{"compound": "ScAl2Se3Br2", "space_group": "P-3m1", "method": "r2SCAN+D4", "theoretical band gap [eV]": 0.95}
{"compound": "BiTl3F6", "space_group": "No. 146", "method": "hybrid DFT (HSE06)", "theoretical least direct gap [eV]": 4.79}
{"compound": "ZrTl4S4", "space_group": "No. 2", "method": "hybrid DFT (HSE06)", "theoretical least direct gap [eV]": 2.13}
{"compound": "tantalum pentoxide", "space_group": "No. 65", "lab value": "Ta2O5 (phase not stated): band gap 4.0 eV (n-type)", "method": "hybrid DFT (HSE06)", "theoretical band gap [eV]": 3.67}